Computed values

siloxane-bridged bare (0001) termination of α-quartz SiO$_2$, Al atom (bonded to 2 C and Cl, and to O of the surface) of intact adsorbed AlMe2Cl, surface coverage 0.70 nm⁻²
functional: r2SCAN+rVV10
distance from Al to its nearest bonded C neighbour: 1.94 angstrom
distance from Al to its farthest bonded C neighbor: 1.95 angstrom
r(Al-Cl): 2.14 angstrom
adsorbate–surface Al–O bond length: 2.25 angstrom
height h above the top non-H atom of the adsorbate-free slab: 2.3 angstrom